DFT results

[DFT (r2SCAN)] AlRh2Si (space group P4/mmm, No. 123): in-plane ρ_0 × λ (⊥ c) = 14.09 10⁻¹⁶ Ω m², c-axis resistivity–mean free path product = 9.597 10⁻¹⁶ Ω m²
[WC] CrMn2Pd (space group Fm-3m, No. 225): net spin moment = 2.5 μ_B/atom